{"formula": "MgO", "sg": "Fm-3m", "case": "Co on Mg's site, net spin 0 μB at charge +1 and 1 μB at charge 0, in a metastable form at charge 0", "xc": "r2SCAN", "remark": "the spin is unsure; a lower electronic state was found; a real capture probably passes through an excited state; such barriers missed their lab check, and real ones can be far lower", "Marcus capture barrier (electron capture at charge +1) [eV]": 0.75, "classical capture barrier from the configuration-coordinate curves (hole capture at charge 0) [eV]": 0.12, "Marcus capture barrier (hole capture at charge 0) [eV]": 0.08}
{"formula": "baddeleyite-type hafnia", "case": "lanthanum-carbon pair (La_Hf–C_O), on the O site with 4 Hf neighbours at a mean 2.20 Å, net spin 0 μB at charge -1 and 1 μB at charge -2, in a metastable form at charge -2", "xc": "DD-r2SCAN", "remark": "a lower electronic state was found; such values missed their lab check", "vertical photoionization energy (electron release from charge -2) [eV]": 4.40}
{"formula": "reaction Cu(acac)2(g) + 5/2 [AlH(CH3)2]2(g) → CuAl(s) + 2 Al(acac)(CH3)2(g) + 2 Al(CH3)3(g) + 5/2 H2(g)", "case": "acac: acetylacetonate", "xc": "r2SCAN+rVV10//rev-vdW-DF2", "remark": "this method missed its lab check, putting depositions too far uphill", "electronic reaction energy [eV]": -3.88, "reaction free energy with each gas at 1 bar (200 °C) [eV]": -5.88, "reaction free energy with each gas at 1 bar (300 °C) [eV]": -6.26, "reaction free energy with each gas at 1 bar (400 °C) [eV]": -6.65}
{"formula": "bond scission in SiF2I2* yielding SiF2I* + I* on hexagonal MoSi2(10-11) terminated by Si atoms", "xc": "rev-vdW-DF2", "remark": "this method missed its lab check", "activation barrier from the adsorbed reactant [eV]": 0.37, "energy of the transition state relative to the gas-phase reactant [eV]": -0.18}
{"formula": "a CuInP2S6-type monolayer of AgAlP2Se6", "case": "relaxed from a polar start, dipole pointing up", "xc": "r2SCAN", "remark": "the same calculation in r2SCAN+rVV10 missed its lab check; it has no polar well", "height of the mobile cation above the layer's middle [Å]": 0.001}
{"formula": "amorphous In-Zn oxide (In:Zn = 1:5)", "case": "O atom (bonded to 4 Zn; 3.16 Å from the defect) at an O vacancy (charge +2; the missing O was bonded to 1 In and 3 Zn; nearest metals Zn at 1.7 Å, Zn at 1.9 Å, Zn at 2.5 Å, In at 2.7 Å and Zn at 3.3 Å)", "xc": "r2SCAN", "remark": "not checked against measurements; a learned potential made the glass; includes a lasting rearrangement of the glass; without the cell's charged background, about 0.2 eV higher per unit of positive charge; with the core hole its sign may differ", "initial-state O 1s binding-energy shift (relative to its element's mean in the defect-free film) [eV]": 0.19, "initial-state O 1s binding-energy shift (relative to the same atom without the defect) [eV]": 0.15}
{"formula": "trisilylamine adsorbed on bare bixbyite Y2O3(111)", "case": "coverage 0.52 per nm², intact", "xc": "rev-vdW-DF2//r2SCAN+rVV10", "remark": "not checked against measurements; at best metastable, as a reacted form is lower in r2SCAN+rVV10", "adsorption energy (negative if bound) [eV]": -1.65}
{"formula": "bare TiN(100) surface", "case": "ordered monolayer of the carboxylic acid C19H38O2 (R-COOH → RCOO* + ½ H2, R = octadecyl), 4.48 molecules per nm², 2 per cell", "xc": "rev-vdW-DF2", "remark": "not checked against measurements", "reaction energy per molecule (from the uncoated surface and the gas, negative if favourable) [eV]": -3.78, "reaction energy per area (from the uncoated surface and the gas, negative if favourable) [eV/nm²]": -16.9, "work function of the uncoated surface [eV]": 3.19}
{"formula": "CH2* on hfac-precovered Rh(111) (1.3 hfac/nm²)", "case": "1.57 nm² cell, hfac: hexafluoroacetylacetonate", "xc": "optB88-vdW//rev-vdW-DF2", "remark": "the same calculation in rev-vdW-DF2 missed its lab check on clean surfaces", "formation energy (against CH4(g) and H2(g)) [eV]": 0.73}
{"formula": "zinc-blende GaAs", "sg": "F-43m", "case": "N on As's site next to Si on Ga's site, charge 0, spin 1/2, about Cs symmetry, nucleus: Ga with 1 N at 2.14 Å and 3 As at 2.49 to 2.52 Å, 3.3 Å from the atom with the most spin", "xc": "DD-PBE0 on HSE06 geometries", "remark": "this charge is never the stable one; probably depends on the cell's size; rough, as it's sensitive to the k-mesh; the isotropic part lacks core polarization", "isotropic ⁶⁹Ga hyperfine coupling a [MHz]": 108, "axial ⁶⁹Ga hyperfine coupling b (A∥ = a + 2b) [MHz]": 4.58}
{"formula": "gallium phosphide (GaP)", "case": "niobium at the gallium position (Nb_Ga), charge +1, spin 1/2, about D2d symmetry, nucleus: P with 4 Ga at 2.35 to 2.36 Å, 5.96 Å from the atom with the most spin, mean of 8 alike", "xc": "r2SCAN on HSE06 geometries", "net spin on the atom (in its Voronoi cell) [electrons]": 0.003}
{"formula": "titanium carbide (TiC)", "sg": "Fm-3m, cubic", "case": "Li dissolved, rich limits set by the pure elements or spontaneous vacancies, ignoring other compounds", "xc": "optB86b-vdW on r2SCAN geometries", "remark": "the same calculation in r2SCAN missed its lab check; this route is in doubt", "equilibrium activation energy of diffusion by Ti vacancies, from its most stable site (Ti-rich) [eV]": 9.61, "equilibrium activation energy of diffusion by Ti vacancies, from its most stable site (C-rich) [eV]": 7.89}
{"formula": "amorphous InGaZnO4 generated with a cooling rate of 3 K/ps", "case": "O atom (neighbours Ga at 1.87 Å (which has 4 O), Zn at 1.97 Å (4 O), Zn at 2.00 Å (4 O), In at 2.20 Å (6 O)), defect-free, quenched sample 7, 1 eV broadening, energy scale calibrated to ZnO's measured peak", "xc": "r2SCAN with half a core hole", "remark": "not checked against measurements; a learned potential made the glass", "peak cross-section of the O K-edge absorption (1st of 3 peaks) [Mb]": 0.97, "peak cross-section of the O K-edge absorption (2nd of 3 peaks) [Mb]": 1.20, "peak cross-section of the O K-edge absorption (3rd of 3 peaks) [Mb]": 0.40}
{"formula": "bare InAs(110) surface", "case": "C atom (in C2H6N; bonded to 3 H and N; one of 2 alike) of the adsorbed product of the step Hf(NMe2)4 → Hf(NMe2)3* + NMe2*, coverage 0.64 per nm²", "xc": "r2SCAN+rVV10", "remark": "the product may have lower forms", "shortest bond length C-H [Å]": 1.09, "longest bond length C-H [Å]": 1.11, "bond length C-N [Å]": 1.44, "height above the adsorbate-free surface's top heavy atom [Å]": 1.8}
{"formula": "a-Nb2O5", "case": "reaction Nb-O + CH3OH → Nb-OCH3 + H-O of one molecule with one Nb-O bond, at one 3.39 Å bond picked for a low transition state, with the attacked Nb bonded to 5 O, and the leaving O to 2 Nb at angles of 113° and 134° to the bond", "xc": "r2SCAN on r2SCAN+rVV10 geometries", "remark": "barely checked against measurements; a learned potential made the glass; other bonds change too; probably about 0.2 eV too low, to judge by coupled cluster on molecules; the search is unsure in glasses with a metal; the attacked bond doesn't fully break; counted from a lower form of the glass", "transition-state energy (relative to the free gas and the empty glass) [eV]": 0.00}
{"formula": "clean Ru(0001) surface", "case": "band of the rock of CH3 bonded to Al (the lower in wavenumber of 2 such; one mode per cell) at the reacting site after the step AlMe3 → AlMe2* + Me*, 1.0 nm² cell", "xc": "rev-vdW-DF2", "remark": "such values missed their lab check in r2SCAN+rVV10; the product may have lower forms", "harmonic wavenumber [cm-1]": 622}